Calculated properties

According to PET-OMAD-S (machine-learned potential), chalcopyrite AgAlS2 (I-42d) (+3% [110]/[001] shear strain) has an energy relative to the unstrained structure of 1.312 meV per atom and a tangential stress of 0.690 GPa.
According to DFT (LDA), Tl2SnCl6 (Fm-3m) (-0.75% (001) biaxial strain) has an energy relative to the unstrained structure of 0.341 meV per atom and an average in-plane stress (tensile positive) of -0.301 GPa.
At the PET-OMAD-S (machine-learned potential) level, Ir3AgCu4 (Cm) (+1% (001) biaxial strain) shows an energy relative to the unstrained structure of 2.635 meV per atom and an average in-plane stress (tensile positive) of 3.105 GPa.
According to DFT-PBEsol, Ag2ZnSiSSe3 (Cm) (+2.4% (001) biaxial strain) has an energy relative to the unstrained structure of 7.111 meV per atom and an average in-plane stress (tensile positive) of 2.133 GPa.
At the DFT-r2SCAN level, Ag2HgGeSOTe2 (P1) (+0.5% (001) biaxial strain) (remark: doubtful: it relaxed to a cell whose proportions differ from the given one's by over 8%) shows an energy relative to the unstrained structure of 0.091 meV per atom and an average in-plane stress (tensile positive) of 0.173 GPa.
According to DFT-PBEsol, tetragonal AgInS2 (+1.5% (001) biaxial strain) has an energy relative to the unstrained structure of 1.506 meV per atom and an average in-plane stress (tensile positive) of 0.676 GPa.
At the EAM (force field) level, Ag4Cu3Al (I4/mmm) (uniaxial strain ∥ [001]: +2.4%) shows an energy relative to the unstrained structure of 1.499 meV per atom and an axial stress under uniaxial loading (tensile positive) of 1.362 GPa.
According to r²SCAN+D3(BJ), ordered BiSbS0.5Te2.5 (P2/m) (+1.5% equibiaxial strain in (001), other strain components zero) has an energy relative to the unstrained structure of 4.013 meV per atom and an average in-plane stress (tensile positive) of 1.301 GPa.
At the MACE-MPA-0 (machine-learned potential) level, tetragonal Ni3P (uniaxial strain ∥ [001]: +2.4%) shows an energy relative to the unstrained structure of 2.612 meV per atom and an axial stress under uniaxial loading (tensile positive) of 3.071 GPa.
At the MEAM (force field) level, FeCo4Ni2 (R3m) (-1.5% equibiaxial strain in (0001), other strain components zero) shows an energy relative to the unstrained structure of 7.922 meV per atom and an average in-plane stress (tensile positive) of -7.921 GPa.
At the MACE-MPA-0 (machine-learned potential) level, Ag12NiIn3 (P4/mmm) (uniaxial strain ∥ [001]: -1.2%) shows an energy relative to the unstrained structure of 0.218 meV per atom and an axial stress under uniaxial loading (tensile positive) of -0.308 GPa.
At the EAM (force field) level, Ti2Cu3 (P4/nmm) (+1.2% (001) biaxial strain) (remark: doubtful: it relaxed to a cell whose proportions differ from the given one's by over 8%) shows an energy relative to the unstrained structure of 0.802 meV per atom and an average in-plane stress (tensile positive) of 0.823 GPa.